Calculations on ordered Hf0.5Zr0.5O2 (I4_1/a) with GGA-PBE (remark: doubtful: it includes the strain energy of another functional's geometry) yield a total-energy difference E − E_Pmmn of -0.87 meV atom⁻¹.
Calculations on MgCuO2 (Pmn2_1) with DFT-LDA yield a net magnetic moment μ of 0.2 Bohr magnetons per atom.